Simulation summary

RPA@PBEsol//r2SCAN+rVV10 run on MeOH adsorbed on α-cristobalite SiO2(101) with 2.4 OSiMe3 and 2.4 OH per nm², adsorbed as the whole molecule, 0.61 per square nanometre (remark: not checked against measurements; one of several forms of this termination) finished: adsorption energy (negative if bound) = -0.59 eV